Within rev-vdW-DF2, the reaction 2 NH* → NH2* + N* on N/Ti-terminated TiN(100) is found to have a d(N–H) at the transition state for the bond being cleaved of 1.25 Å, a N–H distance in the transition state, forming bond of 1.39 Å, a magnitude of the imaginary vibrational wavenumber at the saddle point, slab kept rigid of 1335 cm⁻¹, a net atomic Bader charges summed over the adsorbate in the transition state of -1.28 e and a zero-point vibrational energy correction to the forward reaction barrier of -0.07 eV.
the reaction NH3* → NH2* + H* on Mo(321) was studied in rev-vdW-DF2, where its d(N–H) at the transition state for the bond being cleaved equals 1.37 Å, its magnitude of the imaginary vibrational wavenumber at the saddle point, slab kept rigid equals 1254 cm⁻¹, its net atomic Bader charges summed over the adsorbate in the transition state equals -0.28 e and its zero-point vibrational energy correction to the forward reaction barrier equals -0.16 eV.
Within rev-vdW-DF2, the reaction Ta(NH3)Br4* → Ta(NH2)Br4* + H* on N-terminated ε-TaN(10-11) (remark: a reactant or product has no intact minimum) is found to have a d(N–H) at the transition state for the bond being cleaved of 1.33 Å, a magnitude of the imaginary vibrational wavenumber at the saddle point, slab kept rigid of 1303 cm⁻¹, a net atomic Bader charges summed over the adsorbate in the transition state of -0.66 e and a zero-point vibrational energy correction to the forward reaction barrier of -0.20 eV.
Within rev-vdW-DF2, the surface step NH₃* + I* ⟶ NH₂* + HI* on TaSi₂(101̄2) terminated by Si is found to have a d(N–H) at the transition state for the bond being cleaved of 1.64 Å, a H–I distance in the transition state, forming bond of 1.77 Å, a magnitude of the imaginary vibrational wavenumber at the saddle point, slab kept rigid of 504 cm⁻¹, a net atomic Bader charges summed over the adsorbate in the transition state of -0.65 e and a zero-point vibrational energy correction to the forward reaction barrier of -0.21 eV.
Within rev-vdW-DF2, the Langmuir–Hinshelwood reaction between NH₃* and Cl* giving NH₂* and HCl* on Mo/N-terminated beta-Mo₂N(001) is found to have a d(N–H) at the transition state for the bond being cleaved of 2.11 Å, a H–Cl distance in the transition state, forming bond of 1.34 Å, a magnitude of the imaginary vibrational wavenumber at the saddle point, slab kept rigid of 38 cm⁻¹, a net atomic Bader charges summed over the adsorbate in the transition state of -0.53 e and a zero-point vibrational energy correction to the forward reaction barrier of -0.14 eV.
the surface step NH₃* + F* → NH₂* + HF* on the Ni/Si-terminated (111) face of NiSi was studied in rev-vdW-DF2, where its d(N–H) at the transition state for the bond being cleaved equals 1.46 Å, its H–F distance in the transition state, forming bond equals 1.06 Å, its magnitude of the imaginary vibrational wavenumber at the saddle point, slab kept rigid equals 106 cm⁻¹, its net atomic Bader charges summed over the adsorbate in the transition state equals -0.79 e and its zero-point vibrational energy correction to the forward reaction barrier equals -0.10 eV.
CH₃NH* dissociation to CH₃N* + H* on Si-terminated PtSi(011) (cell axes ordered b < a < c) was studied in rev-vdW-DF2, where its d(N–H) at the transition state for the bond being cleaved equals 1.59 Å, its magnitude of the imaginary vibrational wavenumber at the saddle point, slab kept rigid equals 1283 cm⁻¹, its net atomic Bader charges summed over the adsorbate in the transition state equals -1.12 e and its zero-point vibrational energy correction to the forward reaction barrier equals -0.18 eV.
the bond scission of adsorbed CH₃NH that gives CH₃N* and H* on copper (111) was studied in rev-vdW-DF2, where its d(N–H) at the transition state for the bond being cleaved equals 1.62 Å, its magnitude of the imaginary vibrational wavenumber at the saddle point, slab kept rigid equals 723 cm⁻¹, its net atomic Bader charges summed over the adsorbate in the transition state equals -0.65 e and its zero-point vibrational energy correction to the forward reaction barrier equals -0.23 eV.
Within rev-vdW-DF2, N₂H₄* dissociation to NH₂NH* + H* on Cl/Rh(111) with 6.0 Cl atoms/nm² (cell cross-section 1.01 nm^2) is found to have a d(N–H) at the transition state for the bond being cleaved of 1.57 Å, a magnitude of the imaginary vibrational wavenumber at the saddle point, slab kept rigid of 910 cm⁻¹, a net atomic Bader charges summed over the adsorbate in the transition state of 0.09 e and a zero-point vibrational energy correction to the forward reaction barrier of -0.25 eV.
Within rev-vdW-DF2, NH₃(ads) → NH₂(ads) + H(ads) on Ru(0001) at a CH precoverage of 9.8 nm⁻² (cell cross-section 1.02 nm^2) (remark: the barrier may be too high, as the path starts above the reactants' lowest state) is found to have a d(N–H) at the transition state for the bond being cleaved of 1.40 Å, a magnitude of the imaginary vibrational wavenumber at the saddle point, slab kept rigid of 1294 cm⁻¹, a net atomic Bader charges summed over the adsorbate in the transition state of -0.12 e and a zero-point vibrational energy correction to the forward reaction barrier of -0.20 eV.
the reaction N2H4* → NH2NH* + H* on Ir(111) precovered with 1.9 (MeCp) per nm² (1.61 nm² cell) was studied in rev-vdW-DF2, where its d(N–H) at the transition state for the bond being cleaved equals 1.42 Å, its magnitude of the imaginary vibrational wavenumber at the saddle point, slab kept rigid equals 1132 cm⁻¹, its net atomic Bader charges summed over the adsorbate in the transition state equals 0.01 e and its zero-point vibrational energy correction to the forward reaction barrier equals -0.20 eV.
Within rev-vdW-DF2, the NH(a) → H(a) + N(a) dissociation step on the Co/Si-terminated CoSi₂(110) facet is found to have a d(N–H) at the transition state for the bond being cleaved of 1.49 Å, a magnitude of the imaginary vibrational wavenumber at the saddle point, slab kept rigid of 1351 cm⁻¹, a net atomic Bader charges summed over the adsorbate in the transition state of -1.73 e and a zero-point vibrational energy correction to the forward reaction barrier of -0.17 eV.
Within rev-vdW-DF2, the reaction CNH* → CN* + H* on Co/Si-terminated CoSi(100) is found to have a d(N–H) at the transition state for the bond being cleaved of 1.48 Å, a magnitude of the imaginary vibrational wavenumber at the saddle point, slab kept rigid of 1054 cm⁻¹, a net atomic Bader charges summed over the adsorbate in the transition state of -0.51 e and a zero-point vibrational energy correction to the forward reaction barrier of -0.16 eV.
the reaction Hf(NH3)* → Hf(NH2)* + H* on Hf/N-terminated HfN(100) was studied in rev-vdW-DF2 (remark: the program warned about an electronic state; the barrier may be too low, as DFT didn't follow the whole path), where its d(N–H) at the transition state for the bond being cleaved equals 1.30 Å, its magnitude of the imaginary vibrational wavenumber at the saddle point, slab kept rigid equals 1197 cm⁻¹, its net atomic Bader charges summed over the adsorbate in the transition state equals 0.21 e and its zero-point vibrational energy correction to the forward reaction barrier equals -0.17 eV.
the bond scission of adsorbed CH₃C(CH₃)NH that gives CH₃C(CH₃)N* and H* on tungsten (110) was studied in rev-vdW-DF2, where its d(N–H) at the transition state for the bond being cleaved equals 1.41 Å, its magnitude of the imaginary vibrational wavenumber at the saddle point, slab kept rigid equals 1247 cm⁻¹, its net atomic Bader charges summed over the adsorbate in the transition state equals -0.99 e and its zero-point vibrational energy correction to the forward reaction barrier equals -0.16 eV.
the reaction NH3* → NH2* + H* on Al-terminated Al3Ta(110) was studied in rev-vdW-DF2, where its d(N–H) at the transition state for the bond being cleaved equals 1.51 Å, its magnitude of the imaginary vibrational wavenumber at the saddle point, slab kept rigid equals 1343 cm⁻¹, its net atomic Bader charges summed over the adsorbate in the transition state equals -0.89 e and its zero-point vibrational energy correction to the forward reaction barrier equals -0.23 eV.
bond scission in (CH₃)₃CNH₂* yielding (CH₃)₃CNH* + H* on hexagonal MoSi₂(101̄1) terminated by Si atoms was studied in rev-vdW-DF2, where its d(N–H) at the transition state for the bond being cleaved equals 1.41 Å, its magnitude of the imaginary vibrational wavenumber at the saddle point, slab kept rigid equals 1204 cm⁻¹, its net atomic Bader charges summed over the adsorbate in the transition state equals -0.46 e and its zero-point vibrational energy correction to the forward reaction barrier equals -0.21 eV.